Computed values

the gas-phase protolysis Al(CH3)3 + HCl → Al(CH3)2Cl + CH4 | ωB97M-V//ωB97X-D3(BJ) (remark: this method missed its lab check on activation energies) | ΔH‡(298 K) relative to separated reactants on the singlet surface -3.2 kJ/mol